First-principles data

PtIrNi2Al4 in Pmm2 was studied in BLYP, where its electronic DOS in a window of about ±0.2 eV centered on the Fermi energy equals 0.383 states/eV per atom.
CaBiSeS in R3m was studied in HSE06, where its electronic DOS in a window of about ±0.2 eV centered on the Fermi energy equals 0.458 states/eV per atom and its average Fermi velocity equals 4.847 10⁵ m/s.
TiAl3-type Pd3In in I4/mmm (-3% uniaxial strain parallel to [100]) was studied in LDA, where its electronic DOS in a window of about ±0.2 eV centered on the Fermi energy equals 0.505 states/eV per atom and its average Fermi velocity equals 5.389 10⁵ m/s.
ordered Sc3Ga0.5Al0.5 in P-6m2 was studied in v2-sregTM, where its electronic DOS in a window of about ±0.2 eV centered on the Fermi energy equals 1.607 states/eV per atom.
Within mBEEF, In2Al2NAs3 in Pmm2 (-1% uniaxial strain along [001]) is found to have an electronic DOS in a window of about ±0.2 eV centered on the Fermi energy of 0.021 states/eV per atom.
Be2SnGeBi4 in I-4 was studied in r²SCAN, where its electronic DOS in a window of about ±0.2 eV centered on the Fermi energy equals 0.043 states/eV per atom.
AgSn in P6/mmm was studied in SCAN+rVV10 (remark: doubtful), where its electronic DOS in a window of about ±0.2 eV centered on the Fermi energy equals 0.404 states/eV per atom.
In the lab, Co (phase not stated) shows an ordered moment of 1.71 μB (for Co, spin moment, 3d plus 4s, neutron diffraction). dhcp Co was studied in rev-vdW-DF2+SOC, where its electronic DOS in a window of about ±0.2 eV centered on the Fermi energy equals 0.931 states/eV per atom, its highest spin moment of any atom equals 1.580 μ_B and its maximum absolute local orbital moment equals 0.065 μ_B.